HF adsorbed on bare Ru(10-10), coverage 1.09 per nm², intact | rev-vdW-DF2 (remark: the same calculation in r2SCAN+rVV10 missed its lab check) | E_slab+ads − E_slab − E_ads,free: -0.35 eV
AlEt3 adsorbed on a free monolayer of MoS2, not dissociated, surface concentration 0.72E14 cm-2 | RPBE-D3//r2SCAN+rVV10 (remark: not checked against measurements; counts from the monomer, though the vapour can be largely dimers) | E_slab+ads − E_slab − E_ads,free: -0.83 eV
CH3CH(CH3)NCHCH3 adsorbed on Ni/Si-terminated NiSi(111) | r2SCAN+rVV10//rev-vdW-DF2 (remark: the same calculation in rev-vdW-DF2 missed its lab check) | chemisorption or physisorption energy (negative if bound): -2.48 eV | reaction energy to form it from the gases CH₄, NH₃ and H₂: 2.64 eV
Al(CH3)2Br adsorbed on Mo(321) | rev-vdW-DF2 (remark: this method missed its lab check; some starts fell apart, so it may be short-lived) | chemisorption or physisorption energy (negative if bound): -2.89 eV | energy of formation from Al(s), HBr(g), CH₄(g) and H₂(g): -2.74 eV
Si(nPr)(OMe)3 adsorbed on TiN(111), with a full layer of NH in the places of the next N, not dissociated, surface concentration 0.68E14 cm-2 | rev-vdW-DF2 (remark: not checked against measurements; an idealized termination) | E_slab+ads − E_slab − E_ads,free: -0.65 eV
SiH4 adsorbed on hydroxylated MgO(111), with 13.1 bridging OH per nm², not dissociated, surface concentration 1.09E14 cm-2 | RPBE-D3//r2SCAN+rVV10 (remark: not checked against measurements) | E_slab+ads − E_slab − E_ads,free: -0.25 eV
SiH3(NMe2) adsorbed on bare monoclinic HfO2(-111), not dissociated, surface concentration 0.76E14 cm-2 | ωB97M-V//r2SCAN+rVV10 (remark: not checked against measurements) | E_slab+ads − E_slab − E_ads,free: -1.90 eV
adsorbed AlH₂F on Al/Co-terminated CoAl(110) | RPBE//rev-vdW-DF2 (remark: the same calculation in rev-vdW-DF2 missed its lab check) | chemisorption or physisorption energy (negative if bound): -2.94 eV | E_form (ref. Al(s), HF(g), H₂(g)): -3.35 eV